DFT results

| compound | space group | system | theory | remark | result |
|---|---|---|---|---|---|
| monoclinic hafnium dioxide | P2_1/c | complex of the H interstitial and the N interstitial (H_i–N_i), net spin 0 μB at charge +2 and 1 μB at charge +1, in a metastable form at charge +2 | DD-r2SCAN + one-dimensional multiphonon theory with HSE06 coupling | a lower electronic state was found; one charge is never the lowest (negative U); one vibration describes it poorly; from an extrapolated curve; other routes probably dominate; such values missed their lab check badly, and real capture can be far faster | direct MPE electron capture cross section at 300 K (initial charge +2) 2.2e-15 cm² |
| the reaction H2O* + Cl* → HCl* + OH* on Co/Si-terminated CoSi2(110) | - | - | RPBE//rev-vdW-DF2 | not checked against measurements | energy of reaction with all species adsorbed separately 0.37 eV |